When PbGe3 (P-4m2) (on the lattice of SnGe3) is calculated with r2SCAN, the average nearest-neighbor distance ⟨d<sub>NN</sub>⟩ is 2.517 Å and the mean distance d<sub>avg</sub> of the 4 nearest atoms from the Pb site is 2.648 Å.